| formula | space group | system | functional | result | experimental value |
|---|---|---|---|---|---|
| YScAu2Ge2 | P3m1 | - | PBEsol+SOC | density of states within about 0.2 eV of the Fermi level 0.290 states/eV per atom | - |
| IrAuIn2 | Fm-3m | - | M06-SX | density of states within about 0.2 eV of the Fermi level 0.281 states/eV per atom; mean Fermi velocity 12.21 10⁵ m/s | - |
| Ca2LaCu | P4mm | - | mBEEF | density of states within about 0.2 eV of the Fermi level 1.155 states/eV per atom; mean Fermi velocity 2.343 10⁵ m/s | - |
| ordered VS1.5Te0.5 | P3m1 | keeping the Ge2S3Te lattice | DFT (PBEsol) | density of states within about 0.2 eV of the Fermi level 0.620 states/eV per atom; spin polarisation near the Fermi level 75.20 %; largest spin moment on one atom 1.414 μB | - |
| Hf4PtPd | P4/mmm | uniaxial [001] strain of +2.4% | TM | density of states within about 0.2 eV of the Fermi level 0.580 states/eV per atom; uniaxial stress, positive in tension 1.979 GPa | - |
| Hf2TaN | Cmmm | keeping the Hf2ZrN lattice | LDA (VWN) | density of states within about 0.2 eV of the Fermi level 0.510 states/eV per atom | - |
| L12 Fe3Ga | - | - | rSCAN | density of states within about 0.2 eV of the Fermi level 0.390 states/eV per atom; mean Fermi velocity 3.543 10⁵ m/s; spin polarisation near the Fermi level -48.70 %; largest spin moment on one atom 2.538 μB | Fe3Ga (Fm-3m): ordered moment 2.18 μB (for Fe, 298 K, site D) |
| LaZnCu4 | F-43m | - | vdW-DF3-opt1 | density of states within about 0.2 eV of the Fermi level 0.485 states/eV per atom | - |
| BaCu2As2 | P4/mmm | on the lattice of BaPd2As2 | PBEsol+SOC | density of states within about 0.2 eV of the Fermi level 0.406 states/eV per atom | - |
| Y3AlN | Pm-3m | +1.6% (111) biaxial strain, out-of-plane dimension fixed | hybrid DFT (HSE06) | density of states within about 0.2 eV of the Fermi level 0.367 states/eV per atom; energy relative to the unstrained cell 7.847 meV/atom; mean in-plane stress, positive in tension 3.506 GPa | - |
| Ru3Rh2Ag | P3m1 | - | optB88-vdW | density of states within about 0.2 eV of the Fermi level 1.161 states/eV per atom | - |
| LaZnGa | Ima2 | keeping the LaZnAl lattice | vdW-DF2 | density of states within about 0.2 eV of the Fermi level 0.474 states/eV per atom | - |
| Mg3Rh2Ni | Cmmm | - | hybrid DFT (HSE06) | density of states within about 0.2 eV of the Fermi level 0.337 states/eV per atom | - |
| Ba2RhPd | R3m | uniaxial [1-100] strain of +2.25% | hybrid DFT (HSE06) | density of states within about 0.2 eV of the Fermi level 0.498 states/eV per atom; mean Fermi velocity 3.519 10⁵ m/s; energy relative to the unstrained cell 2.515 meV/atom; uniaxial stress, positive in tension 0.926 GPa | - |
| AgZr3 | I4/mmm | keeping the MgZr3 lattice | r2SCAN+rVV10 | density of states within about 0.2 eV of the Fermi level 1.244 states/eV per atom; mean Fermi velocity 2.530 10⁵ m/s | - |
| fluorite-type LaH2 | Fm-3m | +3% (110) biaxial strain, out-of-plane dimension fixed | MS-PBEl | density of states within about 0.2 eV of the Fermi level 0.322 states/eV per atom; mean Fermi velocity 5.117 10⁵ m/s; energy relative to the unstrained cell 11.73 meV/atom; mean in-plane stress, positive in tension 4.066 GPa | - |